According to r2SCAN, the (101) surface of V5Se4 in I4/m (9.2 Å film) (remark: doubtful: the cells may differ in a second way, such as a distortion that only some of them made, so their differences needn't come from the stated change) has an average nearest-neighbor distance of 2.457 Å and a z_max − z_min of the slab's atomic positions of 8.557 Å.

At the r²SCAN+D3(BJ) level, monoclinic MgBe2Hg9S6Te6 in Cm shows an E_f of -0.3 eV/atom.

At the PBEsol level, monoclinic CdPbSn2Be2Se6 in Pm shows an E_f of -0.5 eV/atom.

At the BEEF-vdW level, a neutral Cu vacancy (next to 8 Cu and 2 W) in WCu4 in Pm (30-atom cell, Cu-rich) (remark: doubtful: it includes the strain energy of another functional's geometry) shows a formation energy E_f of -0.3 eV.

According to MS-B86bl, a (110) thin film of Mg-Y-Ag compound MgY2Ag (~10 Å thick, outermost Ag replaced by Cd) has a near-Fermi-level density of states (DOS, window half-width ≈ 0.2 eV) of 1.041 states/eV per atom.

According to PBEsol, the (001) surface plane of monoclinic iridium indium oxide IrInO4 in P2/c (10.6 Å slab) has a calculated electronic band gap of 0.0 eV.

According to SevenNet-l3i5+D3(BJ) (machine-learned potential), a two-dimensional crystal of tetragonal YbOBr in P4/nmm (1 layer thick) has an E_f of -2.1 eV/atom.

At the PET-OMat-S (machine-learned potential) level, W substituting for V (8-fold site) in V3Mn4Si in R-3m (1 in 12) shows a substitution energy E_sub of 0.5 eV.